amorphous InGaZnO4 generated with a cooling rate of 270 K/ps, Zn atom (bonded to 4 O; 3.76 Å from the defect) at an O vacancy holding one H (charge -1; as H on metal; the missing O was bonded to 2 In, 1 Ga and 1 Zn; nearest metals Zn at 1.8 Å, In at 1.8 Å, Ga at 1.9 Å, In at 2.7 Å and Ga at 3.3 Å) by DFT (r2SCAN) (remark: such values missed their lab check; a learned potential made the glass; it may ionize in a larger cell; metals trap two of the electrons, and in HSE06 such forms are almost never as stable as charge +1; includes a lasting rearrangement of the glass) -> QCC C_Q for Zn-67 25.2 MHz, quadrupolar asymmetry 0.55